* 5-atom Ni cluster on the bare (001) surface of tetragonal, β-Mo₂N-type W₂N: PBEsol (remark: the surface is metastable, as it has a lower form; the same calculation in r2SCAN+rVV10 missed its lab check; reactions weren't searched for, so a lower one may exist) energy difference E(surface bonds broken) − E(lowest intact form) -1.91 eV
* a 3-atom W cluster on α-cristobalite SiO2(101) with 4.9 Si-CH3 per nm²: r2SCAN+rVV10 (remark: this method missed its lab check; reactions weren't searched for, so a lower one may exist) energy difference E(surface bonds broken) − E(lowest intact form) -1.30 eV
* 5-atom Ta cluster on bare β-Mo₂N(001): PBEsol (remark: the same calculation in r2SCAN+rVV10 missed its lab check; reactions weren't searched for, so a lower one may exist) energy difference E(surface bonds broken) − E(lowest intact form) -0.24 eV
* Rh_4 on Si(111) terminated with 1 ML CH₃, counted as one CH₃ per top Si atom: r2SCAN+rVV10 (remark: this method missed its lab check; reactions weren't searched for, so a lower one may exist) energy difference E(surface bonds broken) − E(lowest intact form) -1.73 eV
* 2-atom W cluster on bare β-Si₃N₄(0001): r2SCAN+rVV10 (remark: the surface is metastable, as it has a lower form; this method missed its lab check; reactions weren't searched for, so a lower one may exist) energy difference E(surface bonds broken) − E(lowest intact form) -0.13 eV
* W_4 on TiN(111) with the next N plane completely substituted by NH groups: r2SCAN+rVV10 (remark: an idealized termination; this method missed its lab check; reactions weren't searched for, so a lower one may exist) energy difference E(surface bonds broken) − E(lowest intact form) -5.16 eV
* W ad-cluster of 2 atoms on a freestanding MoS₂ sheet one layer thick, lacking one in 16 of its top S atoms: r2SCAN+rVV10 (remark: this method missed its lab check; reactions weren't searched for, so a lower one may exist) energy difference E(surface bonds broken) − E(lowest intact form) -0.86 eV
* 5-atom tungsten cluster adsorbed on θ-TaN(0001) whose next N sites are all filled by NH: PBEsol (remark: an idealized termination; the same calculation in r2SCAN+rVV10 missed its lab check; reactions weren't searched for, so a lower one may exist) energy difference E(surface bonds broken) − E(lowest intact form) -2.95 eV